Calculated properties

transition-state theory on r2SCAN+rVV10 run on amorphous SiO2 with 4.1 OH per nm², etch step (*O)3Si(OH) + HCl(g) → (*O)2SiCl(OH) + *OH (HCl breaking the Si-O back bond), at a site where one Si atom starts bonded to O at 1.60, O at 1.63, O at 1.64, O at 1.64 Å, 1.45 nm² cell (remark: this method missed its lab check on barriers; one patch of a glass that a learned potential made; one site of one small amorphous model; the surface is metastable, as it has a lower form) finished: log10 of the pseudo-first-order rate constant in s⁻¹ per free site, from the gas at 1 Torr and 25 °C = -15.6, log10 of the pseudo-first-order rate constant in s⁻¹ per free site, from the gas at 1 Torr and 250 °C = -7.9, log10 of the pseudo-first-order rate constant in s⁻¹ per free site, from the gas at 1 Torr and 600 °C = -3.8, log10 of the surface reaction rate constant in s⁻¹ at 25 °C, from the adsorbed state = -11.6, log10 of the surface reaction rate constant in s⁻¹ at 250 °C, from the adsorbed state = -1.7, log10 of the surface reaction rate constant in s⁻¹ at 600 °C, from the adsorbed state = 3.6